Computed values

Within G0W0@ωB97X-D3(BJ)//ωB97X-D3(BJ), gaseous SiF4(thf) (name: tetrafluoro(tetrahydrofuran)silicon) is found to have a negative of the energy of occupied level 1 relative to vacuum, counted from the highest, degenerate levels grouped of 11.3 eV, a negative of the energy of occupied level 2 relative to vacuum, counted from the highest, degenerate levels grouped of 12.7 eV, a negative of the energy of occupied level 3 relative to vacuum, counted from the highest, degenerate levels grouped of 12.9 eV, a negative of the energy of occupied level 4 relative to vacuum, counted from the highest, degenerate levels grouped of 13.2 eV, a negative of the energy of occupied level 5 relative to vacuum, counted from the highest, degenerate levels grouped of 13.3 eV and a negative of the energy of occupied level 6 relative to vacuum, counted from the highest, degenerate levels grouped of 14.8 eV.
gaseous Pt(CO)2(NCMe) (name: (acetonitrile)dicarbonylplatinum) was studied in G0W0@ωB97X-D3(BJ)//ωB97X-D3(BJ) (remark: not checked against measurements), where its negative of the energy of occupied level 1 relative to vacuum, counted from the highest, degenerate levels grouped equals 8.8 eV, its negative of the energy of occupied level 2 relative to vacuum, counted from the highest, degenerate levels grouped equals 9.5 eV, its negative of the energy of occupied level 3 relative to vacuum, counted from the highest, degenerate levels grouped equals 9.9 eV, its negative of the energy of occupied level 4 relative to vacuum, counted from the highest, degenerate levels grouped equals 10.4 eV, its negative of the energy of occupied level 5 relative to vacuum, counted from the highest, degenerate levels grouped equals 12.7 eV and its negative of the energy of occupied level 6 relative to vacuum, counted from the highest, degenerate levels grouped equals 12.9 eV.
Within G0W0@ωB97X-D3(BJ)//ωB97X-D3(BJ), gaseous ZnH(OtBu) (name: (tert-butoxo)hydridozinc) is found to have a negative of the energy of occupied level 1 relative to vacuum, counted from the highest, degenerate levels grouped of 9.6 eV.
gaseous WCl5(NEtMe) (name: pentachloro(ethylmethylamido)tungsten) was studied in G0W0@ωB97X-D3(BJ)//ωB97X-D3(BJ) (remark: not checked against measurements), where its negative of the energy of occupied level 1 relative to vacuum, counted from the highest, degenerate levels grouped equals 9.9 eV, its negative of the energy of occupied level 2 relative to vacuum, counted from the highest, degenerate levels grouped equals 10.6 eV, its negative of the energy of occupied level 3 relative to vacuum, counted from the highest, degenerate levels grouped equals 11.2 eV, its negative of the energy of occupied level 4 relative to vacuum, counted from the highest, degenerate levels grouped equals 11.3 eV, its negative of the energy of occupied level 5 relative to vacuum, counted from the highest, degenerate levels grouped equals 12.4 eV and its negative of the energy of occupied level 6 relative to vacuum, counted from the highest, degenerate levels grouped equals 12.8 eV.
gaseous MoOBr (name: bromooxomolybdenum) was studied in G0W0@ωB97X-D3(BJ)//ωB97X-D3(BJ) (remark: not checked against measurements), where its negative of the energy of occupied level 1 relative to vacuum, counted from the highest, degenerate levels grouped equals 8.5 eV, its negative of the energy of occupied level 2 relative to vacuum, counted from the highest, degenerate levels grouped equals 9.9 eV, its negative of the energy of occupied level 3 relative to vacuum, counted from the highest, degenerate levels grouped equals 11.0 eV, its negative of the energy of occupied level 4 relative to vacuum, counted from the highest, degenerate levels grouped equals 11.1 eV, its negative of the energy of occupied level 5 relative to vacuum, counted from the highest, degenerate levels grouped equals 11.2 eV and its negative of the energy of occupied level 6 relative to vacuum, counted from the highest, degenerate levels grouped equals 11.5 eV.
Within G0W0@ωB97X-D3(BJ)//ωB97X-D3(BJ), gaseous MgCl(NEtMe) (name: chloro(ethylmethylamido)magnesium) is found to have a negative of the energy of occupied level 1 relative to vacuum, counted from the highest, degenerate levels grouped of 8.0 eV.
Within G0W0@ωB97X-D3(BJ)//ωB97X-D3(BJ), gaseous Me2S (name: dimethyl sulfide) is found to have a negative of the energy of occupied level 1 relative to vacuum, counted from the highest, degenerate levels grouped of 8.8 eV, a negative of the energy of occupied level 2 relative to vacuum, counted from the highest, degenerate levels grouped of 11.4 eV, a negative of the energy of occupied level 3 relative to vacuum, counted from the highest, degenerate levels grouped of 12.9 eV, a negative of the energy of occupied level 4 relative to vacuum, counted from the highest, degenerate levels grouped of 14.5 eV, a negative of the energy of occupied level 5 relative to vacuum, counted from the highest, degenerate levels grouped of 14.9 eV and a negative of the energy of occupied level 6 relative to vacuum, counted from the highest, degenerate levels grouped of 15.4 eV.
Within G0W0@ωB97X-D3(BJ)//ωB97X-D3(BJ), gaseous OBr2 (name: oxygen dibromide) is found to have a negative of the energy of occupied level 1 relative to vacuum, counted from the highest, degenerate levels grouped of 10.3 eV, a negative of the energy of occupied level 2 relative to vacuum, counted from the highest, degenerate levels grouped of 11.2 eV, a negative of the energy of occupied level 3 relative to vacuum, counted from the highest, degenerate levels grouped of 11.5 eV, a negative of the energy of occupied level 4 relative to vacuum, counted from the highest, degenerate levels grouped of 11.7 eV, a negative of the energy of occupied level 5 relative to vacuum, counted from the highest, degenerate levels grouped of 14.8 eV and a negative of the energy of occupied level 6 relative to vacuum, counted from the highest, degenerate levels grouped of 15.2 eV.
gaseous SnMe3(OCH2CF3) (name: trimethyl(2,2,2-trifluoroethoxo)tin) was studied in G0W0@ωB97X-D3(BJ)//ωB97X-D3(BJ), where its negative of the energy of occupied level 1 relative to vacuum, counted from the highest, degenerate levels grouped equals 10.0 eV.
gaseous CrH2 (name: chromium dihydride) was studied in G0W0@ωB97X-D3(BJ)//ωB97X-D3(BJ) (remark: not checked against measurements), where its negative of the energy of occupied level 1 relative to vacuum, counted from the highest, degenerate levels grouped equals 9.0 eV, its negative of the energy of occupied level 2 relative to vacuum, counted from the highest, degenerate levels grouped equals 9.7 eV, its negative of the energy of occupied level 3 relative to vacuum, counted from the highest, degenerate levels grouped equals 9.8 eV, its negative of the energy of occupied level 4 relative to vacuum, counted from the highest, degenerate levels grouped equals 10.0 eV, its negative of the energy of occupied level 5 relative to vacuum, counted from the highest, degenerate levels grouped equals 10.2 eV and its negative of the energy of occupied level 6 relative to vacuum, counted from the highest, degenerate levels grouped equals 10.8 eV.
gaseous WSCl2 (name: dichlorosulfidotungsten) was studied in G0W0@ωB97X-D3(BJ)//ωB97X-D3(BJ) (remark: not checked against measurements; a ground state's spin is unsure), where its negative of the energy of occupied level 1 relative to vacuum, counted from the highest, degenerate levels grouped equals 8.5 eV, its negative of the energy of occupied level 2 relative to vacuum, counted from the highest, degenerate levels grouped equals 9.7 eV, its negative of the energy of occupied level 3 relative to vacuum, counted from the highest, degenerate levels grouped equals 10.8 eV, its negative of the energy of occupied level 4 relative to vacuum, counted from the highest, degenerate levels grouped equals 11.2 eV, its negative of the energy of occupied level 5 relative to vacuum, counted from the highest, degenerate levels grouped equals 11.3 eV and its negative of the energy of occupied level 6 relative to vacuum, counted from the highest, degenerate levels grouped equals 11.8 eV.
Within G0W0@ωB97X-D3(BJ)//ωB97X-D3(BJ), gaseous CoH2F (name: fluorodihydridocobalt) (remark: not checked against measurements; a ground state's spin is unsure; a species has a lower, rearranged form) is found to have a negative of the energy of occupied level 1 relative to vacuum, counted from the highest, degenerate levels grouped of 10.6 eV, a negative of the energy of occupied level 2 relative to vacuum, counted from the highest, degenerate levels grouped of 10.6 eV, a negative of the energy of occupied level 3 relative to vacuum, counted from the highest, degenerate levels grouped of 12.2 eV, a negative of the energy of occupied level 4 relative to vacuum, counted from the highest, degenerate levels grouped of 13.4 eV, a negative of the energy of occupied level 5 relative to vacuum, counted from the highest, degenerate levels grouped of 14.0 eV and a negative of the energy of occupied level 6 relative to vacuum, counted from the highest, degenerate levels grouped of 14.9 eV.